Computed values

| crystal | symmetry | theory | ρ [g cm⁻³] | energy relative to competing phases [meV atom⁻¹] | cohesive energy (E_coh) [eV atom⁻¹] |
|---|---|---|---|---|---|
| SrLaMgRuO6 | Pc | r²SCAN | 6.07 | -21 | 5.77 |
| FeAl15Sb12As4 | R3m | r2SCAN+rVV10 | 4.21 | 71 | 3.59 |